formula & case & functional & remark & log10 of the uptake rate ratio of Cu(111) to SiO$_2$ at 150 °C \\
\hline
clean copper (111) versus OH-terminated amorphous SiO$_2$ (4.1 OH/nm²) & initial uptake of trimethylaluminium after the inhibitor acetic acid (100 Pa; a layer with a one-molecule gap in each cell wherever it stays), precursor partial pressure 10 Pa & transition-state theory on rev-vdW-DF2//r2SCAN+rVV10 (no better than guessing on published processes) & this method missed its lab check on sticking probabilities; first steps on ideal surfaces, not a film's selectivity; one patch of a glass that a learned potential made; the slab has a lower form; this approach missed its lab check on selectivity; uptake on Cu(111) is rough; uptake on SiO2 may be too low & -1.9 \\